formula  space group  system  theory  remark  result
amorphous gallium-zinc oxide (1:2 Ga:Zn)  -  metal atom (of those within 4 Å) whose 1s level changes most at interstitial H (charge +1)  DFT (r2SCAN)  such values missed their lab check; a learned potential made the glass; most sites include a lasting rearrangement of the glass  size of the quadrupole coupling C_Q of ⁷¹Ga (mean over 10 sites where that is Ga) 16.1 MHz; size of the quadrupole coupling C_Q of ⁷¹Ga (lowest of 10 sites where that is Ga) 9.1 MHz; size of the quadrupole coupling C_Q of ⁷¹Ga (highest of 10 sites where that is Ga) 36.9 MHz; scatter (1σ) of the size of the quadrupole coupling C_Q of ⁷¹Ga (over 10 sites where that is Ga) 8.4 MHz
bare rutile GeO2(110)  -  reaction Ge(hfac)4* + 4 H* (on O) → Ge vacancy holding 4 H + Ge(hfac)4(g) at a top Ge atom (originally bonded to 5 O), 1.43 nm² cell  rev-vdW-DF2//r2SCAN+rVV10  not checked against measurements; a state may be metastable; crowded by its periodic images; sensitive to the slab's thickness  desorption energy of the etch product 1.72 eV
Ti2AlN  P6_3/mmc  Os(Ti)  DFT (r2SCAN)  -  Bader charge of Os -1.81 e; magnetic moment of Os 0 μB; relaxation volume -4.0 Å³; shortest Os-N distance 2.20 Å; shortest Os-Al distance 2.65 Å
cleavage of the Ti–O bond of the titanium silicate cluster model Ti(OH)3-OSi(OH)3 by HF2⁻ in water  -  3 further explicit waters, etchant at 1 mol/L, a path on which the metal first binds the new group  ωB97M-V/C-PCM//B3LYP-D4  this method missed its lab check; includes the metal's uptake of water; the metal may hold too few waters; forms with a further bridge, which can be much lower, were left out  Gibbs energy of the third intermediate relative to the separated reactants (with the bond whole and a new group other than water on the metal, 25 °C) -43.9 kJ/mol; Gibbs energy of the fourth transition state relative to the separated reactants (Ti-O breaks, 25 °C) -35.0 kJ/mol
HfO2  Pca21  C on O's site next to Si on Hf's site, charge -1, spin 1/2, on the O site with 4 Hf at a mean 2.18 Å, about C1 symmetry, nucleus: Hf with 6 O at 2.04 to 2.25 Å and 1 C at 2.32 Å, 2.32 Å from the atom with the most spin  hybrid DFT (HSE06)  this charge is never the stable one; the electron may be partly the host's own  net spin on the atom (in its Voronoi cell) 0.045 electrons; net s spin on the atom (in its PAW sphere) 0.001 electrons; net p spin on the atom (in its PAW sphere) 0.003 electrons; net d spin on the atom (in its PAW sphere) 0.034 electrons
NH3* + F* → NH2* + HF* over Ir(211) at an F precoverage of 12.8 per nm²  -  1.09 nm² cell  rev-vdW-DF2  this method missed its lab check on clean surfaces' barriers; the layer rearranges into a higher form than its reference, and a lower one may exist  activation barrier from the separately adsorbed reactants 1.34 eV
SiO2(0001) (α-quartz, 9.7 geminal SiOH/nm²)  -  etch step (*O)SiF3 + CH3F(g) → *OCH3 + SiF4(g) (CH3F breaking the last Si-O back bond; once the site has reacted with 1 HF), 1.44 nm² cell  HSE06-D3(BJ)//r2SCAN+rVV10  not checked against measurements; a better way to the gas may need less; other bonds change too  desorption energy of the gaseous product 0.26 eV
polar orthorhombic Hf0.5Zr0.5O2 (space group Pca2_1) with 9.38% of the cations replaced by Al and 9.38% by V  -  stress-free, one quasi-random Hf13Zr13Al3V3O64 cell  DFT (PBEsol)  not checked against measurements  mean optical permittivity 5.53
tetragonal strontium titanium trioxide  -  Pd(Ti), charge -2, spin 1, about Ci symmetry, nucleus: Ti with 6 O at 1.80 to 2.02 Å, 3.89 Å from the atom with the most spin, mean of 2 alike  hybrid DFT (HSE06)  hardly checked against measurements for such a metal; much of the isotropic part may be the PAW potential's error; some of the distortion may be the host's own; the orbital term is left out, and may be large  principal ⁴⁷Ti hyperfine value (smallest in size) -2.65 MHz; principal ⁴⁷Ti hyperfine value (middle in size) -2.76 MHz; principal ⁴⁷Ti hyperfine value (largest in size) -4.53 MHz; core-polarization part of the isotropic ⁴⁷Ti hyperfine coupling 0.84 MHz
PH3* dissociating to PH2* + H* on Al/Cu-terminated θ-CuAl2(101)  -  -  harmonic transition-state theory on RPBE//rev-vdW-DF2  -  log10 of the forward rate constant in s⁻¹ (200 °C) 5.2; log10 of the forward rate constant in s⁻¹ (300 °C) 6.5; log10 of the forward rate constant in s⁻¹ (400 °C) 7.4; log10 of the backward rate constant in s⁻¹ (300 °C, per site at unit coverages) 3.3; log10 of the reaction probability per collision from the gas (300 °C) -7.9
unsupported 6-cation-layer ZrO2 (101) slab cleaved from the tetragonal P42/nmc phase  -  indexed on a 3.6 × 3.6 × 5.2 Å cell, 1×2 cell, bare, doped with 2 La for Zr and 1 O vacancy per 91 Å² cell, dopants in the outermost cation layer  one-shot HSE06 on r2SCAN+rVV10 orbitals and geometries  the same calculation in r2SCAN+rVV10 missed its lab check; the doped film is only metastable with the dopants in the middle  segregation energy from the film's middle (negative if favorable) -1.681 eV per La
amorphous indium-zinc oxide (1:3 In:Zn)  -  O atom (bonded to 4 Zn; 3.81 Å from the defect) at an O vacancy (charge 0; the missing O was bonded to 2 In and 2 Zn; nearest metals Zn at 1.8 Å, In at 2.2 Å, In at 2.2 Å, Zn at 2.4 Å and Zn at 3.1 Å)  DFT (r2SCAN)  such values missed their lab check; a learned potential made the glass; it may ionize in a larger cell  quadrupole coupling C_Q of ¹⁷O -1.81 MHz; field-gradient asymmetry η 0.45
aqueous oxidation of the Si-Si bond of SiH3-SiH3 (a cluster model of silicon) by H2O2 with HCl  -  3 further explicit waters, etchant at 1 mol/L, its parts already together, an alternative to the lowest path found, one-step oxidation  LC-ωPBE-D3(BJ)/SMD//B3LYP-D4  this method missed its lab check  Gibbs energy barrier at 25 °C (largest rise from the reactants or any minimum reached first) 163.9 kJ/mol
BN  F-43m  interstitial Mn  DD-RSH-CAM  a lower state may be missing; this method missed its lab check on levels  zero phonon line (electron capture at charge +2) 4.99 eV; relaxation energy (electron capture at charge +2) 0.66 eV; mean phonon energy (electron capture at charge +2) 133 meV; lower bound on the Huang Rhys factor (electron capture at charge +2) 5.0; classical barrier to nonradiative capture (electron capture at charge +2) 7.05 eV; emission peak if radiative (electron capture at charge +2) 4.32 eV
amorphous Ga2O3  -  Ga atom (bonded to 4 O; to 5 O without the defect; 2.22 Å from the defect) at an O vacancy holding one H (charge +1; as H on metal; the missing O was bonded to 3 Ga; nearest metals Ga at 1.9 Å, Ga at 2.2 Å, Ga at 2.6 Å, Ga at 2.7 Å and Ga at 2.9 Å)  DFT (r2SCAN)  such values missed their lab check; a learned potential made the glass  quadrupole coupling C_Q of ⁷¹Ga 28.4 MHz; field-gradient asymmetry η 0.22
tungsten mononitride (WN)  Pm-3m  Y in solid solution, rich limits set by the pure elements or spontaneous vacancies, ignoring other compounds  PBEsol on r2SCAN geometries  not checked against measurements  equilibrium activation energy of diffusion as an interstitial, from its most stable site (W-rich) 6.60 eV; equilibrium activation energy of diffusion as an interstitial, from its most stable site (N-rich) 6.60 eV